{"formula": "Sn2Ge2STe3", "sg": "R3m", "xc": "DFT (LDA)", "E_form [eV/atom]": -0.22}
{"formula": "Ti4MoWAl6", "sg": "C2/m", "xc": "N12", "E_form [eV/atom]": -0.33}
{"formula": "Na2SrSiO4", "sg": "I-42m", "xc": "MACE-MPA-0 (machine-learned potential)", "E_form [eV/atom]": -2.57}
{"formula": "Y3NiLi2Al3", "sg": "P-62m", "xc": "TM", "remark": "doubtful: it includes the strain energy of another functional's geometry", "E_form [eV/atom]": -0.31}
{"formula": "Ti3TaGe2", "sg": "P-3m1", "xc": "optPBE-vdW", "E_form [eV/atom]": -0.47}
{"formula": "Cs2BiF6", "sg": "P-3m1", "xc": "hybrid DFT (HSE06)", "E_form [eV/atom]": -2.46}
{"formula": "Ti2WZn", "sg": "Fm-3m", "xc": "DFT (r2SCAN)", "E_form [eV/atom]": -0.09}
{"formula": "CaPdGa2Ge", "sg": "I4mm", "xc": "r2SCAN-L", "E_form [eV/atom]": -0.58}